Simulation summary

## Ga4Ni5Nb (space group P63/mmc)
a learned potential, at 300 K with vibrations, on a structure that the potential relaxed and DFT didn't results
volume at 300 K with vibrations by a learned potential: 12.78 Å³ per atom

## Ca2H2Te (space group P-3m1)
r2SCAN results
volume: 21.3 Å³ per atom

## Ni2La2I (space group P-1)
r2SCAN results
phonon-limited resistivity at 300 K along the best direction in r2SCAN: 91.55 μΩ cm
ratio of the highest to the lowest resistivity by direction in r2SCAN: 4.55
phonon-limited resistivity at 77 K by Ziman's formula in r2SCAN: 27.70 μΩ cm
rise of the phonon-limited resistivity with temperature at 300 K in r2SCAN: 0.347 % per K
Drude lifetime of the electrons at 300 K in r2SCAN: 9.6 fs
plasma energy in r2SCAN: 1.94 eV

## ScAlGe (space group Cmcm)
r2SCAN results
formation energy: -0.64 eV per atom